Computed values

Formula  System  Theory  Remark  Result
homonuclear pair of neutral zinc atoms in isolation  lowest-energy electronic solution found, classical scattering integral over the repulsive part of the pair potential, energy as ECM  scalar-relativistic CCSD(T)  not checked against measurements  momentum-transfer cross section at 100 eV 3.63 Å²
free pair of neutral helium and gold atoms  lowest-energy electronic solution found, classical scattering integral over the repulsive part of the pair potential, energy as ECM  scalar-relativistic Hartree-Fock  not checked against measurements  momentum-transfer cross section at 100 eV 1.74 Å²; momentum-transfer cross section at 300 eV 0.930 Å²; momentum-transfer cross section at 1000 eV 0.408 Å²; momentum-transfer cross section at 3000 eV 0.163 Å²
free pair of neutral silicon and germanium atoms  lowest-energy electronic solution found, classical scattering integral over the repulsive part of the pair potential, energy as ECM  scalar-relativistic r²SCAN  not checked against measurements  momentum-transfer cross section at 100 eV 3.12 Å²; momentum-transfer cross section at 300 eV 1.83 Å²; momentum-transfer cross section at 1000 eV 0.940 Å²; momentum-transfer cross section at 3000 eV 0.436 Å²
homonuclear pair of neutral rhodium atoms in isolation  lowest-energy electronic solution found, classical scattering integral over the repulsive part of the pair potential, energy as ECM  scalar-relativistic CCSD(T)  not checked against measurements; less sure, as one determinant describes the pair poorly  momentum-transfer cross section at 1000 eV 1.81 Å²; momentum-transfer cross section at 3000 eV 0.994 Å²
free pair of neutral molybdenum and tellurium atoms  lowest-energy electronic solution found, classical scattering integral over the repulsive part of the pair potential, energy as ECM  scalar-relativistic CCSD(T)  not checked against measurements  momentum-transfer cross section at 100 eV 5.57 Å²; momentum-transfer cross section at 300 eV 3.50 Å²; momentum-transfer cross section at 1000 eV 1.91 Å²; momentum-transfer cross section at 3000 eV 1.04 Å²
an isolated pair of neutral Al and Mo atoms  lowest electronic state found, classical scattering by the repulsive part of the potential, by centre-of-mass energy  scalar-relativistic PBE0  not checked against measurements  momentum-transfer cross section at 100 eV 3.73 Å²; momentum-transfer cross section at 300 eV 2.19 Å²; momentum-transfer cross section at 1000 eV 1.05 Å²; momentum-transfer cross section at 3000 eV 0.500 Å²
free pair of neutral helium and gallium atoms  lowest-energy electronic solution found, classical scattering integral over the repulsive part of the pair potential, energy as ECM  scalar-relativistic PBE0  not checked against measurements  momentum-transfer cross section at 100 eV 1.31 Å²; momentum-transfer cross section at 300 eV 0.610 Å²; momentum-transfer cross section at 1000 eV 0.234 Å²; momentum-transfer cross section at 3000 eV 0.0851 Å²
free pair of neutral fluorine and iodine atoms  lowest-energy electronic solution found, classical scattering integral over the repulsive part of the pair potential, energy as ECM  scalar-relativistic LDA  not checked against measurements  momentum-transfer cross section at 100 eV 3.20 Å²; momentum-transfer cross section at 300 eV 1.98 Å²; momentum-transfer cross section at 1000 eV 0.973 Å²; momentum-transfer cross section at 3000 eV 0.453 Å²
free pair of neutral fluorine and chlorine atoms  lowest-energy electronic solution found, classical scattering integral over the repulsive part of the pair potential, energy as ECM  scalar-relativistic Hartree-Fock  not checked against measurements  momentum-transfer cross section at 100 eV 2.08 Å²; momentum-transfer cross section at 300 eV 1.25 Å²; momentum-transfer cross section at 1000 eV 0.553 Å²; momentum-transfer cross section at 3000 eV 0.220 Å²
free pair of neutral carbon and vanadium atoms  lowest-energy electronic solution found, classical scattering integral over the repulsive part of the pair potential, energy as ECM  scalar-relativistic r²SCAN  not checked against measurements  momentum-transfer cross section at 100 eV 1.85 Å²; momentum-transfer cross section at 300 eV 1.08 Å²; momentum-transfer cross section at 1000 eV 0.479 Å²; momentum-transfer cross section at 3000 eV 0.191 Å²
an isolated pair of neutral Ru and Pb atoms  lowest electronic state found, classical scattering by the repulsive part of the potential, by centre-of-mass energy  scalar-relativistic LDA  not checked against measurements  momentum-transfer cross section at 100 eV 5.59 Å²; momentum-transfer cross section at 300 eV 3.67 Å²; momentum-transfer cross section at 1000 eV 2.11 Å²; momentum-transfer cross section at 3000 eV 1.19 Å²
free pair of neutral beryllium and oxygen atoms  lowest-energy electronic solution found, classical scattering integral over the repulsive part of the pair potential, energy as ECM  scalar-relativistic CCSD(T)  not checked against measurements; less sure, as one determinant describes the pair poorly  momentum-transfer cross section at 3000 eV 0.0495 Å²
free pair of neutral sodium and palladium atoms  lowest-energy electronic solution found, classical scattering integral over the repulsive part of the pair potential, energy as ECM  scalar-relativistic LDA  not checked against measurements  momentum-transfer cross section at 100 eV 3.37 Å²; momentum-transfer cross section at 300 eV 2.00 Å²; momentum-transfer cross section at 1000 eV 0.995 Å²; momentum-transfer cross section at 3000 eV 0.472 Å²
free pair of neutral ruthenium and iodine atoms  lowest-energy electronic solution found, classical scattering integral over the repulsive part of the pair potential, energy as ECM  scalar-relativistic PBE0  not checked against measurements  momentum-transfer cross section at 100 eV 5.44 Å²; momentum-transfer cross section at 300 eV 3.53 Å²; momentum-transfer cross section at 1000 eV 1.96 Å²; momentum-transfer cross section at 3000 eV 1.07 Å²
free pair of neutral carbon and tantalum atoms  lowest-energy electronic solution found, classical scattering integral over the repulsive part of the pair potential, energy as ECM  scalar-relativistic ωB97M-V  not checked against measurements  momentum-transfer cross section at 100 eV 2.57 Å²; momentum-transfer cross section at 300 eV 1.57 Å²; momentum-transfer cross section at 1000 eV 0.782 Å²; momentum-transfer cross section at 3000 eV 0.366 Å²
an isolated pair of neutral Au atoms  lowest electronic state found, classical scattering by the repulsive part of the potential, by centre-of-mass energy  scalar-relativistic ωB97M-V  not checked against measurements  momentum-transfer cross section at 100 eV 5.97 Å²; momentum-transfer cross section at 300 eV 3.97 Å²; momentum-transfer cross section at 1000 eV 2.34 Å²; momentum-transfer cross section at 3000 eV 1.36 Å²